DFT results

We ran r2SCAN meta-GGA on tetragonal Ta4Nb5Rh (#123) and found that its states at the Fermi level per eV per atom of its element (Ta 5d) is 0.96, its states at the Fermi level per eV per atom of its element (Nb 4d) is 1.00 and its states at the Fermi level per eV per atom of its element (Rh 4d) is 0.51.